First-principles data

* InP in F-43m, interstitial Be at the In core of the 30° Shockley partial, Burgers vector 1/6⟨112⟩, line along ⟨110⟩, glide plane (111), core structure: glide set, with its core atoms paired along the line, one defect per 16.7 Å of line: r2SCAN meta-GGA (remark: not checked against measurements; includes the potential of a charged line, which depends on the cell) ε(+2/0) − E_VBM,bulk at the core 0.82 eV